{"formula": "Hf4NbC2N3", "sg": "I4mm", "case": "(110) surface, 4.5 Å film", "xc": "PET-OMAD-S (machine-learned potential)", "surface energy σ [J/m²]": 1.62}
{"formula": "Ti2N2S", "sg": "Cmc2_1", "case": "(010) surface, 5.9 Å film", "xc": "optB88-vdW", "remark": "doubtful: it includes the strain energy of another functional's geometry", "surface energy σ [J/m²]": 1.37}
{"formula": "TaRh2Al", "sg": "P4/mmm", "case": "(110) surface, 6.1 Å film", "xc": "DFT-HSE06", "remark": "doubtful: it includes the strain energy of another functional's geometry", "surface energy σ [J/m²]": 2.57}
{"formula": "Hf2ZnC", "sg": "R-3m", "case": "(11-20) surface, 9.7 Å film", "xc": "DFT-HSE06", "remark": "doubtful: it includes the strain energy of another functional's geometry", "surface energy σ [J/m²]": 2.44}
{"formula": "ZrAuGa", "sg": "P6_3mc", "case": "(11-20) surface, 6.5 Å film", "xc": "DFT-PBEsol", "surface energy σ [J/m²]": 1.86}
{"formula": "HfTiPd4Al2", "sg": "P-6m2", "case": "(11-20) surface, 6.3 Å film", "xc": "DFT-HSE06", "remark": "doubtful: it includes the strain energy of another functional's geometry", "surface energy σ [J/m²]": 1.89}
{"formula": "SrSnF6", "sg": "Fm-3m", "case": "(001) surface, 13.1 Å film", "xc": "r2SCAN+D3(BJ)", "surface energy σ [J/m²]": 0.35}
{"formula": "TaMnFeSn", "sg": "F-43m", "case": "(110) surface, 6.4 Å film", "xc": "PBEsol+SOC", "remark": "doubtful: it includes the strain energy of another functional's geometry", "surface energy σ [J/m²]": 2.31}
{"formula": "BaMgAuZn", "sg": "R3m", "case": "(11-20) surface, 9.4 Å film", "xc": "mBEEF", "remark": "doubtful: it includes the strain energy of another functional's geometry", "surface energy σ [J/m²]": 0.66}
{"formula": "Cd5STe4", "sg": "Imm2", "case": "(100) surface, 9.0 Å film", "xc": "DFT-r2SCAN", "surface energy σ [J/m²]": 0.27}
{"formula": "Sc2HfIn3", "sg": "P4/mmm", "case": "(101) surface, 9.2 Å film", "xc": "HSE12s", "remark": "doubtful: it includes the strain energy of another functional's geometry", "surface energy σ [J/m²]": 1.34}
{"formula": "CuFeSb", "sg": "P4/nmm", "case": "(100) surface, 9.6 Å film", "xc": "r2SCAN+rVV10", "remark": "doubtful: it includes the strain energy of another functional's geometry", "surface energy σ [J/m²]": 1.35}
{"formula": "NiCuSn2", "sg": "P-3m1", "case": "(10-10) surface, 13.9 Å film", "xc": "r2SCAN+rVV10", "surface energy σ [J/m²]": 1.34}
{"formula": "IrIn3", "sg": "Pnma", "case": "(110) surface, 5.5 Å film", "xc": "DFT-PBEsol", "surface energy σ [J/m²]": 0.96}
{"formula": "In2PAs", "sg": "Cm", "case": "(010) surface, 6.3 Å film", "xc": "HSE12", "remark": "doubtful: it includes the strain energy of another functional's geometry", "surface energy σ [J/m²]": 0.67}
{"formula": "SrWO4", "sg": "Cmc2_1", "case": "(110) surface, 3.7 Å film", "xc": "PET-MAD-S 1.6 (machine-learned potential)", "surface energy σ [J/m²]": 0.46}
{"formula": "Cu2In", "sg": "Cmcm", "case": "(001) surface, 6.4 Å film", "xc": "DFT-HSE06", "remark": "doubtful: it includes the strain energy of another functional's geometry", "surface energy σ [J/m²]": 0.90}
{"formula": "perovskite CaHfS3", "case": "(100) surface, 10.4 Å film", "xc": "DFT-r2SCAN", "surface energy σ [J/m²]": 0.73}
{"formula": "V2Ru3Ge2", "sg": "R3m", "case": "(11-20) surface, 8.3 Å film", "xc": "PET-OMAD-S (machine-learned potential)", "surface energy σ [J/m²]": 2.15}
{"formula": "Cd3ZnS2Se2", "sg": "Amm2", "case": "(010) surface, 15.8 Å film", "xc": "DFT-HSE06", "remark": "doubtful: it includes the strain energy of another functional's geometry", "surface energy σ [J/m²]": 0.28}
{"formula": "Ca2Pd6As3", "sg": "P-62m", "case": "(10-10) surface, 6.3 Å film", "xc": "DFT-HSE06", "remark": "doubtful: it includes the strain energy of another functional's geometry", "surface energy σ [J/m²]": 0.98}
{"formula": "BaZn", "sg": "Pm-3m", "case": "(110) surface, 11.3 Å film", "xc": "DFT-PBEsol", "surface energy σ [J/m²]": 0.51}
{"formula": "Ca2RuZn6", "sg": "P-3m1", "case": "(0001) surface, 17.4 Å film", "xc": "r2SCAN+SOC", "surface energy σ [J/m²]": 0.86}
{"formula": "Sc2Ni6Si", "sg": "C2/m", "case": "(110) surface, 8.6 Å film", "xc": "DFT-HSE06", "remark": "doubtful: it includes the strain energy of another functional's geometry", "surface energy σ [J/m²]": 2.09}